Q: What does r2SCAN+U give for Sc2MoO6 [P321]?
A: The net magnetic moment μ is 0.00 Bohr magnetons per atom.